| compound | space group | functional | mean atomic volume [Å³ per atom] |
|---|---|---|---|
| RbVO2(IO3)2 | P-1 | r2SCAN | 16.4 |
| platinum copper boride Pt3CuB | Pm-3m | r2SCAN | 14.0 |
| intermetallic BaPtSn3 | I4mm | r2SCAN | 27.1 |
| indium tin fluoride InSnF3 | P-1 | optB86b-vdW | 19.9 |